Computed values

Calculations on MgPb4Se5 (space group I4, tetragonal) with HSE06 hybrid DFT yield a theoretical E_gap of 1.38 eV.
With HISS, we obtain for CGe2La2Mn2(010) surface (space group C2/m, monoclinic) (8.2 Å slab) a theoretical E_gap of 0.00 eV.